DFT results

triclinic Ta4B2O13 (P-1) | PBE | magnetic moment 0.00 μB per atom
Co2Mn3CrO8 (R-3m) | r²SCAN | computed energy band gap 0.00 eV
hexagonal CoMnB (P-62m), transition: Curie | PBE linear response, Monte Carlo | TC (linear response) 1135 K
orthorhombic MnO (Pmn2_1) | PBE+U | maximum local moment m_max 4.05 μ_B | magnetization 0.00 T | ferromagnetic stabilization energy relative to the lowest competing magnetic order -128 meV per magnetic atom [experimental value: MnO (Fm-3m): ordered moment 4.79 μB (for Mn)]
Li2PdS2 (C2/m) | HSE06 | computed smallest valence-to-conduction band separation at the same k-point 2.33 eV
orthorhombic Ta5B6 (Cmmm) | PBE | B0 293 GPa
monoclinic Cr5MnO16 (P2/m) | r2SCAN+U | enthalpy of formation -1.61 eV/atom
cubic Cr2GaSe4 (Fd-3m) | PBE | enthalpy of formation -0.52 eV/atom
M'-LuTaO4 (P2/c) | r²SCAN | computed energy band gap 4.60 eV
monoclinic Sr2SiSe4 (P2_1/m) | PBE | atomic volume 28.6 Å³ per atom
tetragonal AuCsBr2 (I4/mcm) | r2SCAN+rVV10 | magnetic moment 0.00 μB per atom
tetragonal WSrBa2O6 (I4/m) | HSE06 | computed energy band gap 4.40 eV
orthorhombic FeTe3I2 (Cmcm) | r²SCAN (remark: the magnetic order is undecided) | maximum local moment m_max 2.80 μ_B | magnetization 0.00 T
Na6Si2O7 (P1) | LDA | atomic volume 12.2 Å³ per atom
tetragonal SnThI (P4/nmm) | r²SCAN | magnetic moment 0.00 μB per atom
orthorhombic U2KSe6 (Immm) | r2SCAN+rVV10 | enthalpy of formation -1.36 eV/atom